Simulation summary

Q: What does r2SCAN+rVV10 give for Hf12HgTl2Pb4B6Bi3 in P-6m2?
A: The Wulff-shape surface energy Σγ_hkl A_hkl/ΣA_hkl is 0.69 J m-2, the surface area fraction of the dominant form on the equilibrium crystal shape is 72 %, the ECS flatness is 4.76 and the elongation of the Wulff shape is 1.

Q: What does r2SCAN+rVV10 give for Al2SeS2 in Cc?
A: The crystallographic density Dx is 2.92 g/cc, the decomposition energy ΔEd (compound minus competing phases) is 20 meV/atom and the cohesive energy Ec is 4.42 eV atom⁻¹.

Q: What does r2SCAN give for Hf2Nb2C3As2 in R-3m?
A: The magnetic moment per atom is 0.00 μB per atom.

Task: estimate the r2SCAN result for orthorhombic Li2ZnGeS4 in Pmn2_1.
Answer: formation energy -1.03 eV atom⁻¹

Task: estimate the RPBE result for the (001) facet of orthorhombic YbPtInGa in Pnma (remark: on (001), next to Ga and Yb).
Answer: dissociative adsorption barrier of gas-phase H2 (RPBE) 0.36 eV and transition-state energy ETS for dissociative adsorption of H2 with the RPBE functional 0.36 eV

Q: What does r2SCAN give for the (110) facet of tetragonal Ni4Rh in I4/m?
A: The γ_surf is 2.59 J m-2.

Q: What does r2SCAN give for tetragonal PdPtIn2 in P4/mmm?
A: The crystallographic density Dx is 12.55 g/cc, the decomposition energy ΔEd (compound minus competing phases) is 84 meV/atom, the cohesive energy Ec is 4.17 eV atom⁻¹ and the density of states at the Fermi level is 0.33 per eV per atom.

Q: What does r2SCAN give for Mn3Zn3B in Fd-3m?
A: The atomic volume is 12.9 Å3/atom.

Task: estimate the r2SCAN result for orthorhombic Ba2BiVO6 in Cmc2_1.
Answer: crystallographic density Dx 5.55 g/cc, decomposition energy ΔEd (compound minus competing phases) 44 meV/atom and cohesive energy Ec 5.45 eV atom⁻¹

Task: estimate the r2SCAN result for tetragonal SmCuAl3 in P4/nmm.
Answer: formation energy -0.48 eV atom⁻¹

Q: What does r2SCAN give for orthorhombic Pt8Al in Cmmm?
A: The compression modulus is 259 GPa.

Q: What does r2SCAN+rVV10 give for trigonal KBa4C12H8 in P3m1?
A: The formation energy is -0.31 eV atom⁻¹.

Task: estimate the r2SCAN result for the (0001) facet of hexagonal Pb5Zr12N8 in P-6m2.
Answer: WF 4.66 eV

Task: estimate the r2SCAN result for tetragonal Li4NBr in P4/mmm.
Answer: crystallographic density Dx 2.59 g/cc, decomposition energy ΔEd (compound minus competing phases) 40 meV/atom and cohesive energy Ec 2.93 eV atom⁻¹

Q: What does r2SCAN give for trigonal Fe2Ge in P-3m1?
A: The formation energy is 0.07 eV atom⁻¹.

Task: estimate the r2SCAN+rVV10 result for monoclinic uranyl sulphate (UO2(SO4)) in P2_1/c.
Answer: magnetic moment per atom 0.00 μB per atom